Computed values

Calculations on the (210) face of MgO (#225) (15.9 Å slab, cut between atomic planes 0.94 Å apart, with Mg and O outermost on both sides, reconstructed in a cell of 4.20 × 9.38 Å, for the Mg atom 0.10 Å below the outermost atom) with DFT (r2SCAN) yield a Bader charge of 1.67 e and a shortest magnesium-oxygen distance of 1.987 angstrom.

With DFT (r2SCAN), we obtain for the (110) face of BaF2 (#225) (fluorite-type structure, 15.3 Å slab, with a stepped cut in a cell of 4.38 × 12.39 Å, for the Ba atom 0.08 Å below the outermost atom) a Bader charge of 1.71 e and a shortest barium-fluorine distance of 2.543 angstrom.

Calculations on the (100) surface of C (Fd-3m) (19.6 Å slab, cut between atomic planes 0.89 Å apart, reconstructed in a cell of 2.52 × 5.03 Å, for the C atom 1.74 Å below the outermost atom) with DFT (r2SCAN) yield a Bader charge of 0.03 e and a minimum C-C distance of 1.511 angstrom.

Calculations on the (010) face of HfSi2 (#63) (C49 structure, axes c < a < b, 21.9 Å slab, with a stepped cut in a cell of 3.64 × 7.31 Å, on one of the slab's two faces, for the Hf atom 1.41 Å below the outermost atom) with DFT (r2SCAN) yield a Bader charge of 1.43 e and a shortest hafnium-silicon distance of 2.648 angstrom.